First-principles data

PBEsol run on Cs3RbCu2P2 in #6, silicon incorporated on the phosphorus sublattice (10-fold site), 1/8 substitution (remark: doubtful) finished: theoretical widest DOS gap near the Fermi level EF = 0.325 eV
r2SCAN run on FePdNi3 in #2 finished: atomic volume = 11.8 A^3/atom
BEEF-vdW run on Fe2IrRh6 (001) in #12, 12.9 Å thick film finished: WF = 5.16 eV
HSE06 run on Ca2In8Ga in #65, cadmium incorporated on the indium sublattice (site 3 of 3), 1/24 substitution finished: D(E) averaged from about 0.4 eV below to about 0.4 eV above EF = 0.409 states/eV per atom
rev-vdW-DF2 run on KLaGeSe4 in #4, neutral lanthanum vacancy, 28-atom supercell finished: theoretical widest DOS gap near the Fermi level EF = 1.427 eV, theoretical energy of the lowest unoccupied state relative to the highest occupied state = 0.000 eV
PBEsol run on MgCdHgS3 (010) in #44, 8.2 Å thick film finished: VBM depth below vacuum = 5.91 eV
PBEsol run on Hf4VGa3 in I4/mcm (remark: without LO-TO splitting) finished: highest optical phonon frequency at Γ = 254 1/cm
r2SCAN run on Zr5Pb3As in #193, neutral lead on the zirconium site (7-fold site), 36-atom supercell finished: average outward displacement of the defect's nearest neighbors = 0.083 angstrom, largest displacement of a host atom = 0.215 angstrom